Formula  Space group  Case  Functional  Remark  Result  measured
Ag8Mg3Ga4IrF28  Pm  -  HSEsol  -  maximum atomic magnetic moment μ_max 0.11 μB; μ_0M_s 0.02 T  -
Ag2ZnSiTe4  I-42m, No. 121  -  r2SCAN meta-GGA  -  high-frequency dielectric constant ε∞ (r2SCAN) 9.73  -
TiNiGe  Pnma, No. 62  (210)-oriented surface  r2SCAN meta-GGA  on (210), next to Ni  activation barrier Ea for CH4(ads) dissociation calculated with the r2SCAN functional 0.80 eV; DFT-r2SCAN reaction barrier for CH4 dissociation starting from the free molecule and clean surface 0.587 eV; ETS for CH4 dissociation in r2SCAN 0.59 eV  -
NdFeO3  Pnma  -  r²SCAN+U  4f moments left out  maximum atomic magnetic moment μ_max 3.93 μB; μ_0M_s 0.00 T; energy of the lowest non-ferromagnetic order relative to the ferromagnetic state -228 meV per magnetic atom  ordered moment 4.57 μB (orthorhombic perovskite, powder, for Fe, neutron diffraction), saturation magnetisation 0.006195 T (weak ferromagnetism of canted antiferromagnet)